{"formula": "tetragonal YSi2(001)/rhombohedral RbLuO2(0001) interface", "xc": "r2SCAN+rVV10", "smallest cross-interface atomic separation [Å]": 3.55, "interface dipole [eV]": 3.15}
{"formula": "fluorite-type NiSi2(110)/monoclinic InGa3N4(010) [wurtzite (11-20)] interface", "xc": "r2SCAN+rVV10", "smallest cross-interface atomic separation [Å]": 1.81, "interface dipole [eV]": 0.818}
{"formula": "P63/mmc Ho(10-11) on P63/m Si3N4(10-10)", "xc": "r2SCAN+rVV10", "smallest cross-interface atomic separation [Å]": 2.24, "interface dipole [eV]": -1.49}
{"formula": "tetragonal Ni3P(110)/trigonal BaMg2Bi2(0001) interface", "xc": "r2SCAN+rVV10", "smallest cross-interface atomic separation [Å]": 2.46, "interface dipole [eV]": 1.46}